Calculated properties

1. amorphous gallium zinc oxide with an atomic Ga:Zn ratio of 1:1, O atom (bonded to 2 Ga and 1 Zn; 2.90 Å from the defect) at an O vacancy (charge +2; the missing O was bonded to 2 Ga and 1 Zn; nearest metals Zn at 2.0 Å, Ga at 2.2 Å, Ga at 2.9 Å, Zn at 3.3 Å and Ga at 3.5 Å): HSE06 on r²SCAN geometries (remark: such values missed their lab check; a learned potential made the glass) C_Q(¹⁷O) 5.33 MHz
2. initially adsorbate-free Al(111) slab with H added at an areal density of 29.0 nm⁻², recoil ejection of Al from the surface, kick along the outward normal to the Al atom, which has 6 Al-H and 1 Al-Al bonds to the surface and lies 1.93 Å below the highest atom, 0.83 nm² cell at 0 K, one trajectory after a recoil of 6.317 eV, the departing fragment being the kicked atoms with any ligands that hung on them, less any that have broken away: r²SCAN molecular dynamics retarding force on the leaving fragment at 8.21 fs 3.29 eV/Å, retarding force on the leaving fragment at 17.69 fs 1.13 eV/Å, retarding force on the leaving fragment at 27.1 fs 1.72 eV/Å, retarding force on the leaving fragment at 37.51 fs 0.98 eV/Å, retarding force on the leaving fragment at 48.7 fs 1.82 eV/Å, retarding force on the leaving fragment at 65.25 fs 1.80 eV/Å
3. Si(100)-(2×1), with one H on each dimer atom, O atom (bonded to H, and to Si of the surface) of intact adsorbed OH, coverage 0.85 per nm²: r²SCAN ΔSCF on r²SCAN+rVV10 geometries (remark: not checked against measurements; a bond of the surface opens) O 1s BE shift from O with 2 bonded H neighbors in H2O vapor -3.06 eV, initial-state part of BE(O 1s) − BE(1s of O bonded to 2 H in H2O gas) 0.43 eV, core-hole screening part of the O 1s CLS relative to O coordinated to 2 H in an isolated H2O molecule -3.49 eV
4. O-vacancy defect near the interface between Al2O3 and Si(001), 5.3 Å into the amorphous Al2O3 from interface 2, the lower (001) face of Si against Al2O3, at a site bonded to 3 Al: HISS (remark: one site in one model; one charge is only metastable; includes a wider rearrangement of the stack; not converged with the cell's size; a lower structure may be missing; the same calculation in HSE06 missed its lab check) thermodynamic transition level ε(+2/+1) relative to the Si valence band maximum 1.51 eV
5. ordered inverse spinel Zn2SnO4 in P4_122, nitrogen interstitial (N_{i}): r²SCAN with HSE06 band edges (remark: a lower state may be missing; a further charge may be stable; a charge may not be stable) lowest thermodynamically stable charge state -1 e
6. SiH2Cl2* → SiH2Cl* + Cl* on Si-terminated NiSi2(111) with 8.7 Cl nm⁻² preadsorbed, 1.15 nm² cell: harmonic transition-state theory on RPBE//rev-vdW-DF2 (remark: the surface itself rearranges; the barrier may be too high, as the path starts above the reactants' lowest state; the layer rearranges into a higher form than its reference, and a lower one may exist; the reactant is unbound in this method, so this means little) log₁₀ of the forward rate constant k_f (s⁻¹) at 200 °C -36.7, log₁₀ of the forward rate constant k_f (s⁻¹) at 300 °C -28.4, log₁₀ of the forward rate constant k_f (s⁻¹) at 400 °C -22.5
7. O interstitial (O_i) near the interface, m-ZrO2(001) on a-SiO2, 3.6 Å into the monoclinic ZrO2 from interface 1, bonded to 1 O + 3 Zr at charge +2, bonded to 3 Zr at charge -2: HSE (remark: one site in one model; a metastable level; the defect moves or rebonds away from this site; its depth differs with its charge; this method missed its lab check) ε(0/-1) − E_VBM, a-SiO2 3.28 eV, E_CBM(a-SiO2) − ε(0/-1) 4.19 eV
8. protonolysis channel of the gas-phase ReF6 + (CH3)3CNH2 reaction leading to Re((CH3)3CNH)F5 + HF: transition-state theory with Eckart tunneling on ωB97M-V//ωB97X-D3(BJ) (remark: this method missed its lab check on rates; strong spin-orbit coupling is left out) base-10 logarithm of the limiting high-pressure rate constant k_∞ in cm³ molecule⁻¹ s⁻¹ at 100 °C -22.5, base-10 logarithm of the limiting high-pressure rate constant k_∞ in cm³ molecule⁻¹ s⁻¹ at 200 °C -21.1, base-10 logarithm of the limiting high-pressure rate constant k_∞ in cm³ molecule⁻¹ s⁻¹ at 300 °C -20.1, base-10 logarithm of the limiting high-pressure rate constant k_∞ in cm³ molecule⁻¹ s⁻¹ at 400 °C -19.4
9. exit-channel complex of the gas-phase AlF3 + SiCl(CH3)3 → AlClF2 + SiF(CH3)3 ligand exchange, singlet: ωB97X-D3(BJ) Si–F distance (bond formed in the reaction) 1.72 angstrom, Si-F Mayer bond order (bond formed by the reaction) 0.70
10. adsorbed AlCp(N(CH3)2)2 on the Al–Ru-terminated (110) surface of RuAl: detailed balance with unit sticking on optB88-vdW//rev-vdW-DF2 (remark: the same calculation in rev-vdW-DF2 missed its lab check on binding energies; an adsorbate's ring lies on the surface, and has nearly left its metal) log10 of the rate constant for desorption in s⁻¹ at 200 °C -19.4, log10 of the rate constant for desorption in s⁻¹ at 300 °C -12.1, log10 of the rate constant for desorption in s⁻¹ at 400 °C -7.0
11. amorphous indium zinc oxide with an atomic In:Zn ratio of 1:2, O atom (bonded to 1 In and 3 Zn; 2.74 Å from the defect) at interstitial H (charge -1; as H on metal; nearest metals Zn at 1.6 Å, In at 2.2 Å, Zn at 2.4 Å, In at 3.1 Å and Zn at 3.1 Å): LAK on r²SCAN geometries (remark: such values missed their lab check; a learned potential made the glass; usually not the lowest form at this charge) C_Q(¹⁷O) -2.35 MHz
12. GeH2(GeH3)-GeH3 + HF reaction in water (Ge-Ge cleavage, Ge cluster model), no further explicit waters, etchant at 1 mol/L, direct path with no adduct: DLPNO-CCSD(T)/CBS//B3LYP-D4 plus ωB97M-V/SMD solvation (remark: this method missed its lab check; the change with temperature is unreliable; ωB97M-V's barriers for Ge and SiGe are far above those from measured etch rates) log10 of the Eyring rate constant per bond (s⁻¹) at 80 °C and 1 M etchant -18.8